Simulation summary

Q: What does rev-vdW-DF2 give for the band of the Si-Si stretch of SiH2 bonded to two Si (mixed with the Si-Si stretch of SiH3 bonded to Si; motion of the slab's own bonds; one mode per cell) at the reacting site after the step Si2H6(g) → Si2H5* + H* (at two bonded surface atoms (bare Si and bare Si)) on otherwise H-terminated Si(110) (1.3 nm² cell) (remark: the product may have lower forms)?
A: The average interatomic distance in the bonds that stretch is 2.371 angstrom.

Q: What does rev-vdW-DF2 give for the band of the Si-O stretch of OH bonded to Si (mixed with the motion of the slab's own bonds; the higher in wavenumber of 2 such; 2 modes per cell) at the reacting site before the step O-H* + O-Hf(C5H5)(NMe2)2* → (O)2Hf(C5H5)(NMe2)* + HNMe2 (earlier: HfCp(NMe2)3 binds at O-H and loses NMe2 as HNMe2) on amorphous SiO2 with 4.1 OH per nm² (1.5 nm² cell) (remark: one small patch, and a learned potential made the glass)?
A: The average interatomic distance in the bonds that stretch is 1.612 angstrom.